DFT results

Q: What does r²SCAN give for the (100) face of Cs2MgI4 (#139) (film thickness 8.7 Å)?
A: The E_vac − E_VBM is 5.25 eV.

Task: estimate the GGA-PBEsol result for HNiOCl (#186).
Answer: largest single-site spin moment (m_max) 1.525 μB

Task: estimate the r²SCAN result for the (100) face of Ti2BN (#63) (film thickness 7.8 Å).
Answer: mean nearest-neighbour (NN) spacing 1.938 Å, distance between the top and bottom atomic planes of the slab 6.412 Å and minimum distance between any two atoms 1.728 Å

Task: estimate the r2SCAN+rVV10 result for the (001) face of Rh2Ni3 (#71) (film thickness 12.8 Å).
Answer: workfunction 4.70 eV

Q: What does r²SCAN give for the (110) surface of Ru2NiAl3 (P4/mmm) (6.3 Å film)?
A: The mean nearest-neighbour (NN) spacing is 2.505 Å, the distance between the top and bottom atomic planes of the slab is 4.201 Å and the minimum distance between any two atoms is 2.421 Å.

Task: estimate the r2SCAN+rVV10 result for CrRh2Ni5 (Pbam).
Answer: DOS within ~0.4 eV of E_F 1.393 states/eV per atom

Q: What does HSE06+D3 give for SnPtSSe3 (#8)?
A: The average layer-to-layer distance is 5.876 Å.

Q: What does rMS-RPBEl give for the (11-20) face of AuSn2Bi (#166) (film thickness 4.2 Å) (remark: doubtful: it includes the strain energy of another functional's geometry)?
A: The surface energy is 0.35 J/m2.

Q: What does GGA-PBEsol give for BaS2 (#15)?
A: The minimum distance between any two atoms is 2.124 Å.

Task: estimate the PET-OMAD-S (machine-learned potential) result for neutral molybdenum on the titanium site (Mo_Ti) in Ti2MoCu (#225) (relative to the pure elements, supercell of 32 atoms).
Answer: E_f 0.65 eV

Task: estimate the HISS result for neutral zinc on the gold site (Zn_Au) (14-fold site) in CaAu6Zn6 (#191) (39 atoms per supercell).
Answer: DOS within ~0.4 eV of E_F 0.276 states/eV per atom

Task: estimate the optB88-vdW result for a neutral hydrogen interstitial (H_i) in V15Pt (#221) (V-rich limit, 32-atom supercell) (remark: doubtful: it includes the strain energy of another functional's geometry).
Answer: E_f -0.19 eV